{"formula": "OH/Si(100)-(2×1)-H (one H bonded to each dimer atom)", "case": "coverage 0.85 per nm², intact", "xc": "r²SCAN+rVV10", "remark": "a bond of the surface opens", "vacuum level shift upon adsorption [eV]": -0.17, "absolute Hirshfeld spin moment of the adsorbate [μB]": 0.01}
{"formula": "hydroxylated monoclinic ZrO2(-111) facet bearing 4.5 bridging OH groups per square nanometer", "case": "reaction O-[C3H9Si]* + MoO2Cl2 → O-MoO2Cl* + [C3H9Si]Cl at a full inhibitor layer of (dimethylamino)trimethylsilane (bound by SiMe3(NMe2) + H* → SiC3H9* + C2H7N; 3.0 per nm²), less one molecule per cell,, 1.33 nm² cell, gas at 10 Pa", "xc": "transition-state theory on HSE06-D3(BJ)//r²SCAN+rVV10", "remark": "not checked against measurements; with estimated vibrations", "log10 of the site-normalised net rate (s⁻¹) at 250 °C, parallel reactions not considered": -2.9, "log10 of the site-normalised net rate (s⁻¹) at 400 °C, parallel reactions not considered": 0.7, "log10 of the site-normalised net rate (s⁻¹) at 550 °C, parallel reactions not considered": 1.8}
{"formula": "gas-phase reaction Fe(CO)4(PF3) → Fe(CO)4 + PF3", "xc": "a collision-limit estimate on r²SCAN-D4//PBE0-D3(BJ)", "remark": "not checked against measurements; a ground state's spin is unsure", "common logarithm of an upper bound on the high-pressure-limit rate constant in s⁻¹ at 200 °C": 1.0, "common logarithm of an upper bound on the high-pressure-limit rate constant in s⁻¹ at 300 °C": 4.2, "common logarithm of an upper bound on the high-pressure-limit rate constant in s⁻¹ at 400 °C": 6.5}
{"formula": "melt-quenched amorphous InGaZnO4 (quench rate 3 K/ps)", "case": "In atom (bonded to 6 O; 3.48 Å from the defect) at an O vacancy (charge 0; the missing O was bonded to 1 Ga and 2 Zn; nearest metals Zn at 1.5 Å, Ga at 1.7 Å, Zn at 1.9 Å, Zn at 3.2 Å and Zn at 3.5 Å)", "xc": "r2SCAN", "remark": "not checked against measurements; a learned potential made the glass; with the core hole its sign may differ", "In 1s binding energy shift without final-state effects, relative to the In average in the defect-free film [eV]": -0.20, "defect-induced initial-state shift in the In 1s binding energy of the same atom [eV]": -0.01}
{"formula": "amorphous oxide of In and Zn in the atomic ratio 1:1", "case": "O atom (bonded to 3 In and 1 Zn; 3.34 Å from the defect) at an O vacancy (charge 0; the missing O was bonded to 1 In and 3 Zn; nearest metals In at 1.5 Å, Zn at 1.7 Å, Zn at 2.4 Å, Zn at 2.4 Å and In at 3.4 Å)", "xc": "r2SCAN", "remark": "such values missed their lab check; a learned potential made the glass", "¹⁷O NMR quadrupolar coupling parameter C_Q [MHz]": 2.08, "asymmetry ηQ of the quadrupole coupling tensor": 0.63}
{"formula": "gas-phase ligand exchange between VOCl3 and Zn(C2H5)2 to form VO(C2H5)Cl2 and Zn(C2H5)Cl", "xc": "PW6B95-D3(BJ)//ωB97X-D3(BJ)", "remark": "not checked against measurements", "ΔH‡ (298 K, singlet path, vs. separated reactants) [kJ/mol]": 4.1}
{"formula": "gaseous IrCl(CO)2⁺", "case": "doublet, cation of: dicarbonylchloroiridium", "xc": "ωB97X-D3(BJ)", "Ir–Cl separation [Å]": 2.179, "shortest distance from the central iridium atom to a ligand carbon atom [Å]": 1.849, "largest Ir–C separation between centre and ligand [Å]": 1.962, "∠C–Ir–C [°]": 89, "θ_min(C–Ir–Cl) [°]": 103, "widest angle at iridium between Ir–C and Ir–Cl bonds [°]": 157}
{"formula": "bare Mo(110) surface", "case": "reaction [C2H5O]* + Mo(NtBu)2(NMe2)2 → NMe2* + [C2H5O]Mo(NtBu)2(NMe2) (Mo(NtBu)2(NMe2)2 = bis(tert-butylimido)bis(dimethylamido)molybdenum) at a full inhibitor layer of ethanol (bound by EtOH → C2H5O* + ½ H2; 5.9 per nm²), 1.54 nm² cell", "xc": "rev-vdW-DF2//r²SCAN+rVV10", "remark": "not checked against measurements; from a constrained structure, not a true saddle", "transition-state energy relative to the separated reactants [eV]": 1.34, "activation barrier relative to the adsorbed state [eV]": 1.98}
{"formula": "hcp Os (11-21)[1-100] symmetric tilt grain boundary", "xc": "RPBE", "remark": "not checked against measurements", "work of separation [J/m^2]": 6.25}
{"formula": "pristine Ir(111)", "case": "C atom (in C5H5; bonded to H and 2 C, and to Ir of the surface; C-C 1.43 to 1.49 Å, C-surface Ir 2.18 Å; one of 4 alike) of the adsorbed product of the step RuCp2 → Ru(C5H5)* + C5H5*, coverage 0.98 per nm²", "xc": "PBEsol ΔSCF on r²SCAN+rVV10 geometries", "remark": "its lab check passed, but had no case like this; the product may have lower forms", "C 1s binding energy (referenced to the Fermi level, calibrated to one measured line) [eV]": 284.42}
{"formula": "ionizing electron–SiF(OH)2 collision producing SiF(OH) + OH⁺ + 2e in the gas phase", "xc": "CCSD(T)//ωB97X-D3(BJ)", "remark": "not checked against measurements", "Eth (thermochemical, 0 K) [eV]": 16.31}
{"formula": "AlN(10-10), with one NH2 on each top Al and one H on each top N", "case": "reaction N-AlEt2* + NH3 + NH3 → N-AlEt(NH2)* + C2H6 + NH3 (co-reactant's ligand exchange; following N-H* + AlEt3 → N-AlEt2* + C2H6; the grafted Al is bonded to one N and one NH2 of the surface), 0.93 nm² cell", "xc": "HSE06-D3(BJ)//r²SCAN+rVV10", "remark": "not checked against measurements", "pre-reaction co-adsorption energy of both molecules, negative for binding [eV]": -0.86, "energy of the separated products relative to the separated reactants [eV]": -0.63, "energy change from the separated reactants to the separated products, at the energetically preferred site found [eV]": -1.24, "reaction energy ΔE, separated reactants → adsorbed products (before desorption) [eV]": -1.44, "total desorption energy for the two gaseous byproducts [eV]": 0.82}